DFT results

Calculations on the band of the torsion of SiH bonded to Si (mixed with the bend of H bonded to two Si; one mode per cell) at the reacting site after the step SiH2Cl* → SiH* + HCl(g) (at two bonded surface atoms (Si-SiH2Cl and Si-H)) on (110)-oriented silicon with hydrogen surface termination outside the reaction site (1.3 nm² supercell) with r2SCAN+rVV10 (remark: not checked against measurements; this method's intensities are noisy on Si and Ge, and weak ones by twofold or more; the product may have lower forms) yield an infrared intensity per cell for polarization perpendicular to the surface of 1.0 km/mol.

With DFT (PBEsol), we obtain for the band of the umbrella of SiH3 bonded to O (mixed with the Si-O stretch of O bonded to Hf and Si; antisymmetric Hf-O stretch of O bonded to Hf and Si; the higher in wavenumber of 2 such; one mode per cell) at the reacting site after the step Hf-O-H* + SiH3(NiPr2) → Hf-O-SiH3* + HNiPr2 (earlier: HfCl4 binds at O-H and loses Cl as HCl, then H2O replaces the grafted group's Cl with OH, releasing HCl (three times)) on alpha-cristobalite SiO2 (101) surface carrying 4.9 × 10¹⁴ single silanols/cm² (1.6 nm² supercell) (remark: not checked against measurements; the product may have lower forms; rough, from few k-points) a sum of the two in-plane components of the infrared intensity per cell of 16 km/mol.